Computed values

Task: estimate the HSE06 result for Ca4Al6O12S (#217).
Answer: calculated least direct gap 4.95 eV

Task: estimate the HSE06 result for lanthanum dysprosium oxide (#62) (remark: 4f levels left out).
Answer: calculated least direct gap 6.31 eV